DFT results

| compound | case | method | remark | result |
|---|---|---|---|---|
| alpha-gallium oxide | Ga-site Mg, charge -1, no free-carrier scattering, 1e20 defects/cm³ | HSE06 (partly with r2SCAN force constants) + T-matrix and Boltzmann transport | the same calculation in r2SCAN missed its lab check on dopants that give free carriers | mean phonon-defect scattering rate from the mass change alone (1.5 THz) 0.099 ns⁻¹; mean phonon-defect scattering rate from the mass change alone (2 THz) 0.32 ns⁻¹; mean phonon-defect scattering rate from the mass change alone (3 THz) 1.8 ns⁻¹; mean phonon-defect scattering rate from the mass change alone (4 THz) 8.7 ns⁻¹; mean phonon-defect scattering rate from the mass change alone (6 THz) 36 ns⁻¹; mean phonon-defect scattering rate from the mass change alone (8 THz) 46 ns⁻¹ |
| amorphous InGaZnO4 quenched at 3 K/ps | O atom (bonded to 1 In, 2 Ga and 1 Zn at 1.95 to 2.24 Å), defect-free, quenched sample 3 | r²SCAN | such values missed their lab check; a learned potential made the glass | quadrupole coupling C_Q of ¹⁷O -2.53 MHz; field-gradient asymmetry η 0.51 |
| gaseous SnCl2(thf) | name: dichloro(tetrahydrofuran)tin | binary-encounter-Bethe (BEB) theory on Hartree-Fock orbitals with an ωB97M-V threshold | not checked against measurements | peak total electron-impact ionization cross section 21.0 Å²; electron energy at the peak of the ionization cross section 72 eV |
| α-cristobalite SiO2(101) with 4.9 single silanols per nm² | C atom (in C9H17HfN2O3; bonded to 2 H, N and O) of the adsorbed product of the step O-Hf(C5H5)(NMe2)2* + O3 → O-Hf(C5H5)(NMe2)(NMeCH2-OOOH)* (earlier: HfCp(NMe2)3 binds at O-H and loses NMe2 as HNMe2), coverage 0.61 per nm² | HSE06 ΔSCF on r2SCAN+rVV10 geometries | not checked against measurements; the product may have lower forms | core-level C 1s binding-energy shift (relative to C bonded to 3 H and N in gaseous HfCp(NMe2)3) 2.09 eV |